Simulation summary

Ba3OS3SeSi (space group R3m) was studied in PBEsol, where its elastic constant C44 equals 15.90 GPa, its highest zone-centre vibration of the computed cell equals 840.5 cm⁻¹, its energy of mixing from Ba3SiS4O and Ba3SiSe4O in the R3m structure equals -4.433 meV/atom, its Poisson's ratio (Hill average) equals 0.318, its longitudinal speed of sound in a polycrystal equals 3.940 km/s and its transverse speed of sound in a polycrystal equals 2.035 km/s.
Within OFR2, AlAs2Ga2P (space group P3m1) (+0.75% biaxial strain in the (0001) plane) is found to have a volume of 21.9 Å³ per atom.